Computed values

With r²SCAN-L, we obtain for YPdCd4 (F-43m) a density of states within about 0.2 eV of the Fermi energy of 0.652 states/eV per atom.
With LDA, we obtain for TiAgZn (P-6m2) a density of states within about 0.2 eV of the Fermi energy of 0.596 states/eV per atom and an average Fermi velocity of 3.561 10⁵ m/s.